Within HSE, BiCrGeO6 in P42nm is found to have a largest magnitude of the magnetisation integrated over one Cr-centred atomic sphere of 2.44 Bohr magnetons. Within r²SCAN, Ti5Pd4In in Pmmm is found to have a volume scaling exponent of the magnetic moment of 1.12 and an inverse volume compressibility of 144 GPa.